Crystal	Case	Method	Remark	Transition-state Bader charge summed over all atoms of the incoming gas [e]	Total Bader charge Q of the gas-derived atoms in the adsorbed-product structure [e]
clean (111) face of In₂O₃ in the bixbyite structure	etch step CH2F2(g) → CH2F (on 1 O) + F (on 2 In) (CH2F2 breaking its C-F bond), periodic slab with a lateral area of 1.78 nm²	r2SCAN+rVV10	charges from the smooth valence density	-0.13	-0.23